K$_3$RbAg$_2$Sb$_2$ (Pm)
functional: DFT (LDA)
remark: doubtful: it includes the strain energy of another functional's geometry
formation energy: -0.39 eV atom⁻¹

Cs$_2$AuI (Cmcm)
functional: DFT-PBEsol
formation energy: -0.93 eV atom⁻¹

FrNa$_2$AsSe$_4$ (I-42m)
functional: r²SCAN+D3(BJ)
formation energy: -0.87 eV atom⁻¹

Mo$_3$SiGe$_5$ (C2)
functional: DFT-r2SCAN
formation energy: -0.10 eV atom⁻¹

Na2TlCl3 (Immm)
functional: MACE-MPA-0 (machine-learned potential)
formation energy: -1.61 eV atom⁻¹

TiMo$_3$ (Fm-3m)
functional: rev-vdW-DF2
formation energy: -0.12 eV atom⁻¹

Mg$_2$Zn$_4$S$_3$Te$_3$ (P3m1)
functional: DFT-r2SCAN
formation energy: -0.89 eV atom⁻¹

Li2ReBr6 (R-3)
functional: BEEF-vdW
remark: not the ground state
formation energy: -1.04 eV atom⁻¹

GeSbTe3 (R3m)
functional: PET-OMAD-S (machine-learned potential)
remark: doubtful: it includes the strain energy of another functional's geometry
formation energy: -0.05 eV atom⁻¹

RbNaMg2Sb2 (P4mm)
functional: DFT-r2SCAN
formation energy: -0.67 eV atom⁻¹

Ti$_3$MoW$_2$Ge$_2$Si (Amm2)
functional: r²SCAN-L
formation energy: -0.40 eV atom⁻¹

CoGe2 (Pnnm)
functional: DFT-PBEsol
formation energy: -0.13 eV atom⁻¹

Ba$_2$SrCa$_7$Zn$_2$ (I4mm)
functional: DFT-HSE06
formation energy: -0.03 eV atom⁻¹

hafnium orthosilicate (I4$_1$/amd)
functional: DFT-HSE06
formation energy: -3.39 eV atom⁻¹
experiment: formation enthalpy = -2050.6 kJ/mol (hafnon (zircon structure), 298 K, drop solution calorimetry)

Mg$_2$CdTeO$_6$ (R3)
functional: DFT-PBEsol
formation energy: -1.83 eV atom⁻¹

CaPtWO6 (P312)
functional: DFT (LDA)
formation energy: -2.16 eV atom⁻¹